Computed values

Formula	Symmetry	Case	Functional	Remark	Result	observed
Cd3Hg3Se2S4	Cm	-	HSE06	-	lowest optical phonon at the zone centre (negative if imaginary) 28.25 cm⁻¹	-
CaNi2Cd	R-3m	-	HSE06	-	formation energy -0.04 eV per atom	-
NiB$_4$	R$\bar{3}$m	biaxially strained by -1% in the (0001) plane	r²SCAN	-	volume 7.2 Å³ per atom	-
SnNi$_4$Ag	F$\bar{4}$3m	-	LDA	-	density of states within about 0.2 eV of the Fermi level 1.083 states/eV per atom	-
AlNiTi	P6$_3$/mmc	-	HISS	-	volume 13.4 Å³ per atom	-
TlCdCsCl$_6$	P312	-	r2SCAN+rVV10	-	volume 33.8 Å³ per atom	-
Hg$_4$S$_3$Te	P$\bar{4}$m2	-	Stillinger-Weber (force field)	-	lowest optical phonon at the zone centre (negative if imaginary) 43.37 cm⁻¹	-
Mg3Pb3Se5Te	P3m1	-	PBEsol0+SOC	-	theoretical smallest direct gap 1.980 eV	-
AlAuS$_2$	R$\bar{3}$m	-	MACE-MPA-0 (machine-learned potential)	-	bulk modulus 82 GPa	-
Al$_4$Ga$_3$ZnY$_2$	P$\bar{4}$m2	-	PBEsol	without LO-TO splitting	highest zone-center phonon 365 cm⁻¹	-
CuPt$_2$Sc	I4/mmm	-	PBEsol	-	elastic constant C13 157.1 GPa; elastic constant C33 253.4 GPa; elastic constant C44 93.11 GPa; Drude plasma energy (mean over directions) 5.049 eV; Drude plasma energy (in the basal plane) 4.845 eV; Drude plasma energy (along c) 5.435 eV	-
YLuV2Se8	I-4	+1.5% biaxial strain in the (001) plane, other dimensions held	PBEsol	without LO-TO splitting	highest zone-center phonon 331 cm⁻¹	-
Mn2As3P5	P1	-	PBEsol	-	formation energy -0.29 eV per atom	-
YBaB$_2$O$_6$	R$\bar{3}$	in the unit cell of BaScB$_2$O$_6$	OFR2	-	theoretical band gap 0.00 eV	-
CdBeZn2S4	R3m	on the lattice of MgBeZn2S4	HSE12	-	theoretical smallest direct gap 3.432 eV	-
HP3-SiS$_2$	-	-	r²SCAN	-	theoretical band gap 3.55 eV	-
TaSe2	R-3m	-	HSE06+D3(BJ)	-	density of states within about 0.2 eV of the Fermi level 0.410 states/eV per atom; mean Fermi velocity 6.562 10⁵ m/s	-
Ga5PAs3Sb	R3m	+1.5% uniaxial strain along [11-20]	HSE06	-	theoretical smallest direct gap 0.318 eV	-
SiSe$_2$	Ibam	at a pressure of 4 GPa	r2SCAN+D3(BJ)	-	lowest optical phonon at the zone centre (negative if imaginary) 83.68 cm⁻¹	-
Al$_3$In$_3$PN$_5$	P3m1	-	r²SCAN	-	density of states within about 0.4 eV of the Fermi level 0.088 states/eV per atom	-
CsCdTlF4	I4mm	on the lattice of CsMgTlF4	r²SCAN	-	mean electronic relative permittivity 2.955; long-wavelength refractive index (mean over directions) 1.719; birefringence (extraordinary less ordinary index) -0.024	-
LiCsI$_2$	P4/nmm	[001] axis strained uniaxially by +1.5%	r²SCAN	-	energy relative to the unstrained cell 0.663 meV/atom; uniaxial stress, positive in tension 0.330 GPa	-
AlSb	F$\bar{4}$3m	-	r²SCAN	-	formation energy -0.27 eV per atom	formation enthalpy = -50.4 kJ/mol (298 K)
ZnRhZrMg	F$\bar{4}$3m	-	PBEsol	-	theoretical band gap 0.00 eV	-
Ni$_2$GeO$_6$	C2/m	-	TM	-	theoretical band gap 1.27 eV	-
AlGa$_3$P$_3$N	Pm	-	r²SCAN	-	electron effective mass 0.20 electron masses	-
CdAgLaP$_2$	P3m1	in the unit cell of LaAgCdAs$_2$	LAK	-	theoretical band gap 1.26 eV	-
4H-ZnS	P63mc	+2.4% uniaxial strain along [11-20]	HSE06+BSE	-	refractive index at 589 nm with excitons 2.568	unstrained ZnS (β, F-43m): refractive index = 2.36 (single crystal, at 600 nm)
Zn$_3$Hg$_2$Se$_2$Te$_3$	R3m	-	PBEsol	-	shear modulus (Hill average) 18.55 GPa; Young's modulus (Hill average) 49.51 GPa; elastic constant C11 76.96 GPa; elastic constant C12 36.01 GPa; elastic constant C13 33.04 GPa; elastic constant C33 91.62 GPa	-
V2Si	I4/mcm	-	HSE06	-	density of states within about 0.2 eV of the Fermi level 0.614 states/eV per atom	-
V2NbSi2	P4/mbm	on the lattice of Ti2NbSi2	HSE06	-	density of states within about 0.2 eV of the Fermi level 0.529 states/eV per atom	-
FeZnSb	P4/nmm	-	HSE06	doubtful: a missing or small moment may come from starting with too little spin, or none	formation energy 0.40 eV per atom	-